monoclinic HfO2(-111) hydroxylated to 2.3 bridged and 2.3 terminal OH groups/nm², surface O atom (bonded to Hf, and to Hf of the adsorbate; accepting an H bond from O; level with the adsorbate-free surface's top heavy atom) beside the adsorbed product of the step O-H* + Hf(NEt2)4 → O-Hf(NEt2)3* + HNEt2, θ = 0.76 nm⁻² / r2SCAN+rVV10 (remark: the product may have lower forms) / bond length d(O-Hf) 2.04 angstrom / oxygen–hafnium bond distance to the adsorbate 1.93 angstrom / r(H···A) as hydrogen-bond acceptor from O–H 1.81 angstrom